AlCl(ads) on RhAl(110), mixed Al–Rh termination, simulation cell of 1.01 nm² in the surface plane by r2SCAN+rVV10//rev-vdW-DF2 (remark: not checked against measurements) → mean energy of adsorption per adsorbed species at 1.0 nm⁻² (more negative = stronger binding, zero = unbound) -3.56 eV, mean energy of adsorption per adsorbed species at 3.0 nm⁻² (more negative = stronger binding, zero = unbound) -3.60 eV, mean energy of adsorption per adsorbed species at 4.0 nm⁻² (more negative = stronger binding, zero = unbound) -3.60 eV, mean energy of adsorption per adsorbed species at 4.9 nm⁻² (more negative = stronger binding, zero = unbound) -3.57 eV, mean energy of adsorption per adsorbed species at 5.9 nm⁻² (more negative = stronger binding, zero = unbound) -3.56 eV, mean energy of adsorption per adsorbed species at 6.9 nm⁻² (more negative = stronger binding, zero = unbound) -3.50 eV
CH3 adlayer on Si-terminated MnP-type RhSi(011) (b < a < c), simulation cell of 1.58 nm² in the surface plane by optB88-vdW//rev-vdW-DF2 (remark: not checked against measurements) → mean energy of adsorption per adsorbed species at 8.8 nm⁻² (more negative = stronger binding, zero = unbound) -2.10 eV, mean energy of adsorption per adsorbed species at 10.1 nm⁻² (more negative = stronger binding, zero = unbound) -1.99 eV
adlayer of iPr-dad on Si-terminated CoSi2(111), 1.49 nm² cell, iPr-dad: 1,4-diisopropyl-1,4-diazabutadiene by r2SCAN+rVV10//rev-vdW-DF2 (remark: not checked against measurements; a forced packing, past saturation) → mean energy of adsorption per adsorbed species at 2.7 nm⁻² (more negative = stronger binding, zero = unbound) -1.39 eV, mean energy of adsorption per adsorbed species at 3.4 nm⁻² (more negative = stronger binding, zero = unbound) 0.84 eV
CH3(ads) on CoAl(110), mixed Al–Co termination, simulation cell of 0.91 nm² in the surface plane by r2SCAN+rVV10//rev-vdW-DF2 (remark: not checked against measurements; the slab's lower magnetic state isn't used) → mean energy of adsorption per adsorbed species at 1.1 nm⁻² (more negative = stronger binding, zero = unbound) -2.32 eV, mean energy of adsorption per adsorbed species at 3.3 nm⁻² (more negative = stronger binding, zero = unbound) -2.32 eV, mean energy of adsorption per adsorbed species at 4.4 nm⁻² (more negative = stronger binding, zero = unbound) -2.33 eV, mean energy of adsorption per adsorbed species at 6.6 nm⁻² (more negative = stronger binding, zero = unbound) -2.00 eV, mean energy of adsorption per adsorbed species at 7.7 nm⁻² (more negative = stronger binding, zero = unbound) -1.90 eV, mean energy of adsorption per adsorbed species at 8.8 nm⁻² (more negative = stronger binding, zero = unbound) -1.80 eV
layer of CH3 adsorbed on the scandium/silicon-terminated (010) facet of ScSi (indexed with c < a < b), simulation cell of 1.16 nm² in the surface plane by r2SCAN+rVV10//rev-vdW-DF2 (remark: not checked against measurements) → mean energy of adsorption per adsorbed species at 0.9 nm⁻² (more negative = stronger binding, zero = unbound) -2.22 eV, mean energy of adsorption per adsorbed species at 3.4 nm⁻² (more negative = stronger binding, zero = unbound) -2.25 eV, mean energy of adsorption per adsorbed species at 5.2 nm⁻² (more negative = stronger binding, zero = unbound) -2.05 eV, mean energy of adsorption per adsorbed species at 6.9 nm⁻² (more negative = stronger binding, zero = unbound) -1.95 eV, mean energy of adsorption per adsorbed species at 8.6 nm⁻² (more negative = stronger binding, zero = unbound) -1.76 eV, mean energy of adsorption per adsorbed species at 13.8 nm⁻² (more negative = stronger binding, zero = unbound) -1.07 eV
adsorbed CH3 layer on the Si-terminated (021) surface of C49-phase TiSi2 (lattice constants a < c < b), simulation cell of 1.36 nm² in the surface plane by rev-vdW-DF2 (remark: not checked against measurements; the surface itself rearranges; at best metastable in rev-vdW-DF2; may be far too high, as forms that rebuild the surface were set aside) → mean energy of adsorption per adsorbed species at 9.6 nm⁻² (more negative = stronger binding, zero = unbound) -2.17 eV, mean energy of adsorption per adsorbed species at 11.1 nm⁻² (more negative = stronger binding, zero = unbound) -1.97 eV, mean energy of adsorption per adsorbed species at 11.8 nm⁻² (more negative = stronger binding, zero = unbound) -1.75 eV
NO overlayer on NiSi(010) (mixed Ni/Si termination, b < a < c), simulation cell of 1.16 nm² in the surface plane by RPBE//rev-vdW-DF2 (remark: not checked against measurements; at best metastable in rev-vdW-DF2) → mean energy of adsorption per adsorbed species at 13.9 nm⁻² (more negative = stronger binding, zero = unbound) -0.74 eV
CO(ads) on CoSi(100), mixed Co–Si termination, simulation cell of 1.17 nm² in the surface plane by optB88-vdW//rev-vdW-DF2 (remark: not checked against measurements) → mean energy of adsorption per adsorbed species at 11.9 nm⁻² (more negative = stronger binding, zero = unbound) -1.03 eV
adlayer of PF3 on the Si-terminated (110) surface of Mo3Si, simulation cell of 1.35 nm² in the surface plane by rev-vdW-DF2 (remark: not checked against measurements) → mean energy of adsorption per adsorbed species at 5.2 nm⁻² (more negative = stronger binding, zero = unbound) -1.19 eV, mean energy of adsorption per adsorbed species at 5.9 nm⁻² (more negative = stronger binding, zero = unbound) -1.12 eV
C6H6* on Mo(110), simulation cell of 1.75 nm² in the surface plane by optB88-vdW//rev-vdW-DF2 (remark: not checked against measurements; at best metastable in rev-vdW-DF2; a forced packing, past saturation) → mean energy of adsorption per adsorbed species at 3.4 nm⁻² (more negative = stronger binding, zero = unbound) -1.21 eV
adlayer of C6H6 on the Al-terminated (110) surface of Al3Ti, simulation cell of 1.4 nm² in the surface plane by optB88-vdW//rev-vdW-DF2 (remark: not checked against measurements) → mean energy of adsorption per adsorbed species at 0.7 nm⁻² (more negative = stronger binding, zero = unbound) -0.59 eV, mean energy of adsorption per adsorbed species at 1.4 nm⁻² (more negative = stronger binding, zero = unbound) -0.60 eV, mean energy of adsorption per adsorbed species at 2.1 nm⁻² (more negative = stronger binding, zero = unbound) -0.61 eV
adlayer of AlF on the Al-terminated (110) surface of Al3Ta, simulation cell of 1.4 nm² in the surface plane by r2SCAN+rVV10//rev-vdW-DF2 (remark: not checked against measurements) → mean energy of adsorption per adsorbed species at 0.7 nm⁻² (more negative = stronger binding, zero = unbound) -1.65 eV, mean energy of adsorption per adsorbed species at 10.8 nm⁻² (more negative = stronger binding, zero = unbound) -2.32 eV
PF3(ads) on NiAl(110), mixed Al–Ni termination, simulation cell of 0.94 nm² in the surface plane by RPBE//rev-vdW-DF2 (remark: not checked against measurements; the surface itself rearranges; a forced packing, past saturation) → mean energy of adsorption per adsorbed species at 6.4 nm⁻² (more negative = stronger binding, zero = unbound) 0.43 eV
an adlayer of NO on Ni(111), 0.85 nm² cell by RPBE//rev-vdW-DF2 (remark: not checked against measurements) → mean energy of adsorption per adsorbed species at 1.2 nm⁻² (more negative = stronger binding, zero = unbound) -1.96 eV, mean energy of adsorption per adsorbed species at 4.7 nm⁻² (more negative = stronger binding, zero = unbound) -1.93 eV, mean energy of adsorption per adsorbed species at 7.1 nm⁻² (more negative = stronger binding, zero = unbound) -1.88 eV, mean energy of adsorption per adsorbed species at 9.4 nm⁻² (more negative = stronger binding, zero = unbound) -1.82 eV, mean energy of adsorption per adsorbed species at 11.8 nm⁻² (more negative = stronger binding, zero = unbound) -1.55 eV, mean energy of adsorption per adsorbed species at 13.0 nm⁻² (more negative = stronger binding, zero = unbound) -1.38 eV
an adlayer of NH3 on Al-terminated RuAl(100), 1.07 nm² cell by RPBE//rev-vdW-DF2 (remark: not checked against measurements; the program warned about an electronic state) → mean energy of adsorption per adsorbed species at 5.6 nm⁻² (more negative = stronger binding, zero = unbound) -0.35 eV, mean energy of adsorption per adsorbed species at 7.4 nm⁻² (more negative = stronger binding, zero = unbound) -0.19 eV
adlayer of CH3 on the Si-terminated (10-12) surface of NbSi2, simulation cell of 1.53 nm² in the surface plane by rev-vdW-DF2 (remark: not checked against measurements; the surface itself rearranges; may be far too high, as forms that rebuild the surface were set aside) → mean energy of adsorption per adsorbed species at 9.8 nm⁻² (more negative = stronger binding, zero = unbound) -2.04 eV
an adlayer of NO on Mo/Si-terminated tetragonal MoSi2(110), 1.25 nm² cell by r2SCAN+rVV10//rev-vdW-DF2 (remark: not checked against measurements; at best metastable in rev-vdW-DF2; lies above a mixture of thinner and denser layers in rev-vdW-DF2) → mean energy of adsorption per adsorbed species at 11.2 nm⁻² (more negative = stronger binding, zero = unbound) -1.73 eV
CH3* on Cu(111), simulation cell of 0.9 nm² in the surface plane by r2SCAN+rVV10//rev-vdW-DF2 (remark: at best metastable in rev-vdW-DF2; a forced packing, past saturation) → mean energy of adsorption per adsorbed species at 11.1 nm⁻² (more negative = stronger binding, zero = unbound) -1.11 eV
an adlayer of cod on Rh(111), 1.57 nm² cell, cod: 1,5-cyclooctadiene by optB88-vdW//rev-vdW-DF2 (remark: not checked against measurements; the surface itself rearranges; at best metastable in rev-vdW-DF2; a forced packing, past saturation) → mean energy of adsorption per adsorbed species at 5.1 nm⁻² (more negative = stronger binding, zero = unbound) 1.40 eV
CO* on Ru(10-15), simulation cell of 1.35 nm² in the surface plane by optB88-vdW//rev-vdW-DF2 → mean energy of adsorption per adsorbed species at 0.7 nm⁻² (more negative = stronger binding, zero = unbound) -2.03 eV, mean energy of adsorption per adsorbed species at 3.0 nm⁻² (more negative = stronger binding, zero = unbound) -1.98 eV, mean energy of adsorption per adsorbed species at 5.9 nm⁻² (more negative = stronger binding, zero = unbound) -1.98 eV, mean energy of adsorption per adsorbed species at 8.9 nm⁻² (more negative = stronger binding, zero = unbound) -1.95 eV, mean energy of adsorption per adsorbed species at 11.8 nm⁻² (more negative = stronger binding, zero = unbound) -1.77 eV, mean energy of adsorption per adsorbed species at 14.8 nm⁻² (more negative = stronger binding, zero = unbound) -1.49 eV
NO* on Pt(111), simulation cell of 1.29 nm² in the surface plane by r2SCAN+rVV10//rev-vdW-DF2 (remark: a forced packing, past saturation) → mean energy of adsorption per adsorbed species at 13.2 nm⁻² (more negative = stronger binding, zero = unbound) -1.30 eV, mean energy of adsorption per adsorbed species at 14.8 nm⁻² (more negative = stronger binding, zero = unbound) -1.08 eV
CO* on Ir(111), simulation cell of 1.03 nm² in the surface plane by rev-vdW-DF2 → mean energy of adsorption per adsorbed species at 1.0 nm⁻² (more negative = stronger binding, zero = unbound) -2.18 eV, mean energy of adsorption per adsorbed species at 3.9 nm⁻² (more negative = stronger binding, zero = unbound) -2.17 eV, mean energy of adsorption per adsorbed species at 5.8 nm⁻² (more negative = stronger binding, zero = unbound) -2.11 eV, mean energy of adsorption per adsorbed species at 7.8 nm⁻² (more negative = stronger binding, zero = unbound) -2.04 eV, mean energy of adsorption per adsorbed species at 9.7 nm⁻² (more negative = stronger binding, zero = unbound) -1.94 eV, mean energy of adsorption per adsorbed species at 11.6 nm⁻² (more negative = stronger binding, zero = unbound) -1.81 eV
adlayer of NO on the Si-terminated (111) surface of NiSi2, simulation cell of 1.15 nm² in the surface plane by r2SCAN+rVV10//rev-vdW-DF2 (remark: not checked against measurements; the surface itself rearranges; may be too high, as it was run without spin) → mean energy of adsorption per adsorbed species at 0.9 nm⁻² (more negative = stronger binding, zero = unbound) -1.42 eV, mean energy of adsorption per adsorbed species at 10.4 nm⁻² (more negative = stronger binding, zero = unbound) -2.01 eV
C6H6(ads) on TiN(100), mixed N–Ti termination, simulation cell of 1.34 nm² in the surface plane by rev-vdW-DF2 (remark: not checked against measurements) → mean energy of adsorption per adsorbed species at 0.7 nm⁻² (more negative = stronger binding, zero = unbound) -0.65 eV, mean energy of adsorption per adsorbed species at 1.5 nm⁻² (more negative = stronger binding, zero = unbound) -0.66 eV, mean energy of adsorption per adsorbed species at 2.2 nm⁻² (more negative = stronger binding, zero = unbound) -0.66 eV, mean energy of adsorption per adsorbed species at 3.0 nm⁻² (more negative = stronger binding, zero = unbound) -0.62 eV, mean energy of adsorption per adsorbed species at 4.5 nm⁻² (more negative = stronger binding, zero = unbound) -0.48 eV
NO overlayer on the Al-terminated (110) face of γ-TiAl, simulation cell of 1.37 nm² in the surface plane by RPBE//rev-vdW-DF2 (remark: not checked against measurements; at best metastable in rev-vdW-DF2; a structure isn't fully relaxed) → mean energy of adsorption per adsorbed species at 11.0 nm⁻² (more negative = stronger binding, zero = unbound) -1.89 eV
AlF(ads) on IrAl(110), mixed Al–Ir termination, simulation cell of 1.02 nm² in the surface plane by RPBE//rev-vdW-DF2 (remark: not checked against measurements; the surface itself rearranges; at best metastable in rev-vdW-DF2) → mean energy of adsorption per adsorbed species at 12.7 nm⁻² (more negative = stronger binding, zero = unbound) -1.96 eV
adlayer of tmeda on Ni-terminated δ-Ni2Si(100) (axes b < a < c), 1.57 nm² cell, tmeda: tetramethylethylenediamine by r2SCAN+rVV10//rev-vdW-DF2 (remark: not checked against measurements) → mean energy of adsorption per adsorbed species at 0.6 nm⁻² (more negative = stronger binding, zero = unbound) -2.88 eV, mean energy of adsorption per adsorbed species at 1.3 nm⁻² (more negative = stronger binding, zero = unbound) -2.74 eV, mean energy of adsorption per adsorbed species at 1.9 nm⁻² (more negative = stronger binding, zero = unbound) -1.93 eV, mean energy of adsorption per adsorbed species at 2.5 nm⁻² (more negative = stronger binding, zero = unbound) -1.55 eV
NO(ads) on Al3Sc(111), mixed Al–Sc termination, simulation cell of 1.16 nm² in the surface plane by optB88-vdW//rev-vdW-DF2 (remark: not checked against measurements) → mean energy of adsorption per adsorbed species at 0.9 nm⁻² (more negative = stronger binding, zero = unbound) -3.31 eV, mean energy of adsorption per adsorbed species at 3.4 nm⁻² (more negative = stronger binding, zero = unbound) -3.35 eV
CO-covered Si-terminated ZrSi2(021) (c < a < b setting), simulation cell of 0.92 nm² in the surface plane by rev-vdW-DF2 (remark: not checked against measurements) → mean energy of adsorption per adsorbed species at 1.1 nm⁻² (more negative = stronger binding, zero = unbound) -1.13 eV, mean energy of adsorption per adsorbed species at 4.4 nm⁻² (more negative = stronger binding, zero = unbound) -1.12 eV, mean energy of adsorption per adsorbed species at 6.6 nm⁻² (more negative = stronger binding, zero = unbound) -1.10 eV, mean energy of adsorption per adsorbed species at 8.7 nm⁻² (more negative = stronger binding, zero = unbound) -0.93 eV, mean energy of adsorption per adsorbed species at 10.9 nm⁻² (more negative = stronger binding, zero = unbound) -0.78 eV
an adlayer of PF3 on Si-terminated IrSi(011) (axes b < a < c), 1.57 nm² cell by optB88-vdW//rev-vdW-DF2 (remark: not checked against measurements; the surface itself rearranges; at best metastable in rev-vdW-DF2; a forced packing, past saturation; lies above a mixture of thinner and denser layers in rev-vdW-DF2) → mean energy of adsorption per adsorbed species at 5.7 nm⁻² (more negative = stronger binding, zero = unbound) -0.82 eV
NO adlayer/HfSi(210) (Si-terminated, b < c < a), simulation cell of 1.07 nm² in the surface plane by rev-vdW-DF2 (remark: not checked against measurements; the surface itself rearranges; at best metastable in rev-vdW-DF2) → mean energy of adsorption per adsorbed species at 9.4 nm⁻² (more negative = stronger binding, zero = unbound) -2.46 eV, mean energy of adsorption per adsorbed species at 10.3 nm⁻² (more negative = stronger binding, zero = unbound) -2.35 eV
an adlayer of C6H6 on Si-terminated TiSi(210) (axes b < c < a), 1.95 nm² cell by optB88-vdW//rev-vdW-DF2 (remark: not checked against measurements) → mean energy of adsorption per adsorbed species at 4.1 nm⁻² (more negative = stronger binding, zero = unbound) -0.76 eV